| Crystal | Symmetry | Case | Functional | Remark | Result |
|---|---|---|---|---|---|
| Nb2AlC MAX phase | - | on the lattice of Nb2GaC | DFT (LDA) | - | mean density of states in a window of roughly ±0.2 eV centred on EF 0.400 states/eV per atom |
| AgAuSn intermetallic | I4/mmm | - | WC | - | mean density of states in a window of roughly ±0.2 eV centred on EF 0.348 states/eV per atom |
| cubic ReO3 | Pm-3m | -1.2% biaxial strain in the (001) plane | DFT (PBEsol) | doubtful | mean density of states in a window of roughly ±0.2 eV centred on EF 0.209 states/eV per atom |
| cubic LaH2 | - | -1% biaxial strain in the (001) plane | DFT (PBE) | - | mean density of states in a window of roughly ±0.2 eV centred on EF 0.324 states/eV per atom; average vF 5.000 10⁵ m/s; energy relative to the unstrained structure 0.932 meV/atom; average in-plane stress (tensile positive) -0.888 GPa |